{"compound": "In2GaPAs2", "space_group": "P3m1", "method": "HSEsol", "calculated Eg [eV]": 0.62}
{"compound": "FeCoAl2As2", "space_group": "R-3m", "system": "-2% biaxial strain in the (11-20) plane", "method": "DFT-PBE", "near-Fermi-level density of states (DOS, window half-width ≈ 0.2 eV) [states/eV per atom]": 0.642, "spin polarisation of the electronic states near the Fermi level [%]": -24.03, "largest atomic spin magnetic moment [Bohr magnetons]": 0.297, "energy difference ΔE with respect to the unstrained lattice [meV/atom]": 8.450, "mean in-plane stress (negative in compression) [GPa]": -4.476}
{"compound": "W3ReS4Se4", "space_group": "P3m1", "system": "biaxially strained by +2% in the (0001) plane", "method": "PBE+D3(BJ)", "near-Fermi-level density of states (DOS, window half-width ≈ 0.4 eV) [states/eV per atom]": 0.256, "energy difference ΔE with respect to the unstrained lattice [meV/atom]": 8.675, "mean in-plane stress (negative in compression) [GPa]": 3.692}
{"compound": "InScAlN3", "space_group": "P21", "method": "DFT-r2SCAN", "mh* (harmonic average over directions) [m_e]": 1.758}
{"compound": "BiSbSe2Te", "system": "2D slab", "method": "DFT-HSE06", "electron affinity (EA) [eV]": 4.78}
{"compound": "Sr2TiRuO6", "space_group": "I4/m", "system": "biaxially strained by -3% in the (110) plane", "method": "DFT-PBE", "c lattice constant [angstrom]": 7.652, "ρ [g/cm^3]": 5.930, "mean NN distance [angstrom]": 2.080, "shortest center-to-vertex distance in the O coordination polyhedron [angstrom]": 1.895, "largest O–ligand distance in the first coordination shell [angstrom]": 2.013, "ε⊥ (normal to the (110) plane) [%]": 2.188}
{"compound": "Sc2Ge2O5", "space_group": "P-3m1", "method": "rev-vdW-DF2", "electron effective mass [m_e]": 0.63}
{"compound": "ordered MgS0.5Se0.5", "space_group": "P-4m2", "system": "+0.8% [001] uniaxial strain", "method": "SevenNet-l3i5 (machine-learned potential)", "volume [Å³ per atom]": 25.0}
{"compound": "GeSi2O6", "space_group": "C2", "method": "DFT-PBE", "formation energy from the elements [eV per atom]": -2.30}
{"compound": "In5Sb4As", "space_group": "R3m", "method": "SevenNet-l3i5 (machine-learned potential)", "softest optical mode frequency at q = 0 (negative if unstable) [cm-1]": 21.39}
{"compound": "C", "space_group": "Fd-3m", "method": "Tersoff (force field)", "aggregate shear-wave velocity VS [km/s]": 12.75, "Debye characteristic temperature from elastic data [K]": 2317, "experiment": "transverse speed of sound 12.304 km/s (cubic, 0 K), Debye temperature 1860 K (diamond)"}
{"compound": "TaVSe5", "space_group": "Pm", "method": "DFT-PBEsol", "ρ [g/cm^3]": 5.365, "mean NN distance [angstrom]": 2.382, "cell length a [angstrom]": 6.551, "lattice constant b [angstrom]": 3.884, "c lattice constant [angstrom]": 7.625, "β angle of the conventional unit cell [°]": 90.70}
{"compound": "PbSiGe2", "space_group": "P-4m2", "system": "biaxially strained by +1% in the (001) plane", "method": "rSCAN", "near-Fermi-level density of states (DOS, window half-width ≈ 0.2 eV) [states/eV per atom]": 0.049}
{"compound": "NiSnNb2O8", "space_group": "C2/m", "system": "biaxially strained by +0.5% in the (001) plane", "method": "DFT-PBE", "remark": "doubtful", "electron effective mass [m_e]": 5.66}
{"compound": "Rb4VS4", "space_group": "P-43m", "system": "-1% biaxial strain in the (110) plane", "method": "DFT-PBE", "volume [Å³ per atom]": 33.1}
{"compound": "In2NAs", "space_group": "P-4m2", "method": "DFT (LDA)", "formation energy from the elements [eV per atom]": -0.07}